PBE gives PdPtNi2 (R-3m) a density of states within about 0.2 eV of the Fermi level of 1.446 states/eV per atom, a mean Fermi velocity of 3.023 10⁵ m/s, a spin polarisation near the Fermi level of -72.26 % and a largest spin moment on one atom of 0.833 μB.
EAM (force field) gives Co3Pt3Cu2 (R3m) (remark: without LO-TO splitting) a top optical phonon of 287 cm⁻¹.
PBE+U gives BaEuPbP2 (Cmc2_1) a net moment of 1.40 μB per atom.
RPBE predicts that Fe5Co3Pt2 (R-3m) has a density of states within about 0.2 eV of the Fermi level of 1.143 states/eV per atom, a spin polarisation near the Fermi level of -73.13 % and a largest spin moment on one atom of 2.892 μB.
PW91 gives B2 CoAl (Pm-3m) a density of states within about 0.2 eV of the Fermi level of 0.445 states/eV per atom and a mean Fermi velocity of 3.072 10⁵ m/s.
PBE predicts that HfVH3 (Cmcm) has a density of 8.871 g/cm³, a mean distance to the nearest neighbour of 1.857 Å, a lattice constant a of 3.494 Å, a lattice constant b of 11.13 Å, a lattice constant c of 4.476 Å and a mean distance from the Hf site to its 8 nearest neighbours of 2.187 Å.
PBEsol gives K5SnAs3 (P21/c) (+1% biaxial strain in the (001) plane) a calculated smallest direct gap of 0.577 eV.
GFN1-xTB (tight binding) gives ordered GaP0.5As0.5 (Pmn2_1) (under biaxial strain of -1% in the (001) plane) an energy relative to the unstrained cell of 1.447 meV/atom and a mean in-plane stress, positive in tension of -1.004 GPa.